crystal; symmetry; theory; result
Ga7N2P3As2; Imm2; GFN1-xTB (tight binding); elastic-constant Debye temperature TD 348.1 K
Cd3Sn2MgO6; P4mm, No. 99; DFT (PBEsol); average DOS within approximately ±0.4 eV of the Fermi level 0.078 states/eV per atom